Simulation summary

With r²SCAN+rVV10, we obtain for the reaction Si-C + HBr → Si-Br + H-C of one molecule with one Si-C bond in a-SiBCN containing 8 at.% H (Si<sub>28</sub>B<sub>24</sub>N<sub>54</sub>C<sub>8</sub>H<sub>10</sub> cell) (one bond chosen for a low TS, 1.93 Å long, coordination 3 N + 1 C at the attacked Si and 2 B + 2 Si at the leaving C, angles to the bond at that C 95°, 112°, 129°) (remark: the glass is a bond-switching model; this glass's gap and easiest reactions may be those of defects) a zero-point energy correction to the pre-reaction complex energy (relative to the free gas and the empty glass) of 0.05 eV, a zero-point energy correction to the transition-state energy relative to the free gas and the empty glass of -0.03 eV and a ZPVE contribution to the reaction energy ΔE<sub>r</sub> (w.r.t. the gas-phase reactant and guest-free glass) of 0.15 eV.

Calculations on the reaction Hf-O + H2O → Hf-OH + H-O of one molecule with one Hf-O bond in amorphous Hf2Si2O5N2 (at one 1.96 Å bond picked for a low product, with the attacked Hf bonded to 6 O, and the leaving O to 2 Hf at an angle of 147° to the bond) with r²SCAN+rVV10 (remark: a learned potential made the glass; other bonds change too) yield a zero-point energy correction to the pre-reaction complex energy (relative to the free gas and the empty glass) of 0.10 eV.